La3NiAl3Sn2 in P-62m by r2SCAN => per-atom electron population of the occupied La(5d) states 2.3, DOS-weighted average of E − E<sub>F</sub> over occupied La 5d states -2.13 eV, per-atom electron population of the occupied La(4f) states 0.2, DOS-weighted average of E − E<sub>F</sub> over occupied La 4f states -1.57 eV, per-atom electron population of the occupied Ni(3d) states 8.8, DOS-weighted average of E − E<sub>F</sub> over occupied Ni 3d states -1.95 eV
rhombohedral Cs<sub>4</sub>CaNi<sub>3</sub>F<sub>12</sub> in R-3m by r²SCAN+U => per-atom electron population of the occupied Cs(5p) states 6.0, normalized first moment of the occupied Cs 5p projected density of states about the VBM -5.42 eV, per-atom electron population of the occupied Ni(3d) states 8.2, normalized first moment of the occupied Ni 3d projected density of states about the VBM -1.60 eV, per-atom electron population of the occupied F(2p) states 5.8, normalized first moment of the occupied F 2p projected density of states about the VBM -2.36 eV
monoclinic BaLa<sub>2</sub>Ni<sub>4</sub>Ga<sub>2</sub> in C2/m by r2SCAN => per-atom electron population of the occupied Ba(5p) states 5.9, DOS-weighted average of E − E<sub>F</sub> over occupied Ba 5p states -13.74 eV, per-atom electron population of the occupied La(5d) states 2.3, DOS-weighted average of E − E<sub>F</sub> over occupied La 5d states -2.02 eV, per-atom electron population of the occupied La(4f) states 0.2, DOS-weighted average of E − E<sub>F</sub> over occupied La 4f states -1.51 eV
monoclinic RbAgVTe<sub>3</sub> in P2<sub>1</sub>/m by r²SCAN+rVV10 => per-atom electron population of the occupied Te(5s) states 1.8, DOS-weighted average of E − E<sub>F</sub> over occupied Te 5s states -11.13 eV, per-atom electron population of the occupied Te(5p) states 4.6, DOS-weighted average of E − E<sub>F</sub> over occupied Te 5p states -2.59 eV
tetragonal NbPdCu in I4mm by r2SCAN => per-atom electron population of the occupied Nb(4d) states 4.3, DOS-weighted average of E − E<sub>F</sub> over occupied Nb 4d states -2.31 eV, per-atom electron population of the occupied Pd(4d) states 9.3, DOS-weighted average of E − E<sub>F</sub> over occupied Pd 4d states -3.38 eV, per-atom electron population of the occupied Cu(3d) states 9.7, DOS-weighted average of E − E<sub>F</sub> over occupied Cu 3d states -3.12 eV
La2Rh2Zn in P4/mbm by r2SCAN => per-atom electron population of the occupied La(5d) states 2.3, DOS-weighted average of E − E<sub>F</sub> over occupied La 5d states -2.34 eV, per-atom electron population of the occupied La(4f) states 0.2, DOS-weighted average of E − E<sub>F</sub> over occupied La 4f states -1.83 eV, per-atom electron population of the occupied Rh(4d) states 8.4, DOS-weighted average of E − E<sub>F</sub> over occupied Rh 4d states -2.24 eV
CsNbOBr4 in C2 by r²SCAN+rVV10 => per-atom electron population of the occupied Cs(5p) states 6.0, normalized first moment of the occupied Cs 5p projected density of states about the VBM -6.68 eV, per-atom electron population of the occupied Nb(4d) states 3.0, normalized first moment of the occupied Nb 4d projected density of states about the VBM -3.07 eV, per-atom electron population of the occupied O(2p) states 4.6, normalized first moment of the occupied O 2p projected density of states about the VBM -3.29 eV
tetragonal Zr<sub>5</sub>InSb<sub>2</sub> in I4/mcm by r2SCAN => per-atom electron population of the occupied Zr(4d) states 3.2, DOS-weighted average of E − E<sub>F</sub> over occupied Zr 4d states -1.70 eV, per-atom electron population of the occupied In(5s) states 1.1, DOS-weighted average of E − E<sub>F</sub> over occupied In 5s states -6.34 eV, per-atom electron population of the occupied In(5p) states 2.5, DOS-weighted average of E − E<sub>F</sub> over occupied In 5p states -2.59 eV
hexagonal SrIn<sub>2</sub> in P6<sub>3</sub>/mmc by r2SCAN => per-atom electron population of the occupied In(5s) states 1.2, DOS-weighted average of E − E<sub>F</sub> over occupied In 5s states -6.03 eV, per-atom electron population of the occupied In(5p) states 2.5, DOS-weighted average of E − E<sub>F</sub> over occupied In 5p states -2.45 eV
orthorhombic GdFe(CN)<sub>6</sub>·4H<sub>2</sub>O in Cmcm by r²SCAN+rVV10 => per-atom electron population of the occupied H(1s) states 0.4, normalized first moment of the occupied H 1s projected density of states about the VBM -7.47 eV
cubic Nb<sub>6</sub>WIn in Pm-3 by r2SCAN => per-atom electron population of the occupied Nb(4d) states 4.3, DOS-weighted average of E − E<sub>F</sub> over occupied Nb 4d states -1.83 eV, per-atom electron population of the occupied W(5d) states 4.8, DOS-weighted average of E − E<sub>F</sub> over occupied W 5d states -1.93 eV, per-atom electron population of the occupied In(5s) states 1.0, DOS-weighted average of E − E<sub>F</sub> over occupied In 5s states -6.58 eV
monoclinic Rb<sub>2</sub>HgTeSe in P2<sub>1</sub>/m by r²SCAN+rVV10 => per-atom electron population of the occupied Rb(4p) states 6.0, normalized first moment of the occupied Rb 4p projected density of states about the VBM -10.96 eV, per-atom electron population of the occupied Hg(5d) states 9.9, normalized first moment of the occupied Hg 5d projected density of states about the VBM -6.88 eV, per-atom electron population of the occupied Te(5s) states 1.9, normalized first moment of the occupied Te 5s projected density of states about the VBM -10.63 eV
C4O8N8Cl4 in P21/c by r²SCAN+rVV10 => per-atom electron population of the occupied C(2p) states 2.0, normalized first moment of the occupied C 2p projected density of states about the VBM -6.25 eV, per-atom electron population of the occupied O(2p) states 4.3, normalized first moment of the occupied O 2p projected density of states about the VBM -3.86 eV, per-atom electron population of the occupied N(2p) states 2.5, normalized first moment of the occupied N 2p projected density of states about the VBM -5.88 eV
rhombohedral chromium borate in R-3c by r²SCAN+U => per-atom electron population of the occupied Cr(3d) states 4.0, normalized first moment of the occupied Cr 3d projected density of states about the VBM -2.45 eV, per-atom electron population of the occupied B(2p) states 1.0, normalized first moment of the occupied B 2p projected density of states about the VBM -5.80 eV, per-atom electron population of the occupied O(2p) states 5.0, normalized first moment of the occupied O 2p projected density of states about the VBM -4.16 eV
Pr(SO4)(OH) in P21/c by r2SCAN => per-atom electron population of the occupied Pr(5d) states 1.1, normalized first moment of the occupied Pr 5d projected density of states about the VBM -3.20 eV, per-atom electron population of the occupied H(1s) states 0.3, normalized first moment of the occupied H 1s projected density of states about the VBM -4.61 eV, per-atom electron population of the occupied S(3p) states 1.2, normalized first moment of the occupied S 3p projected density of states about the VBM -6.05 eV
Nb2IrZn in Pmmm by r2SCAN => per-atom electron population of the occupied Nb(4d) states 4.4, DOS-weighted average of E − E<sub>F</sub> over occupied Nb 4d states -2.36 eV, per-atom electron population of the occupied Ir(5d) states 7.9, DOS-weighted average of E − E<sub>F</sub> over occupied Ir 5d states -3.27 eV, per-atom electron population of the occupied Zn(3d) states 9.9, DOS-weighted average of E − E<sub>F</sub> over occupied Zn 3d states -7.34 eV